First-principles data

We ran r2SCAN on strontium platinum hafnium oxide (Sr2PtHfO6) in P21/c and found that its volumetric mass density is 8.27 g/cm³, its formation energy with respect to competing phases is -16 meV per atom and its E_coh is 5.97 eV/atom.